PBEsol predicts that a neutral antimony-site vacancy (VSb) in Ba4BrSbTe2 in I4/mmm (supercell size: 40 atoms, reference: pure elements) (remark: doubtful) has a defect formation energy of 2.90 eV.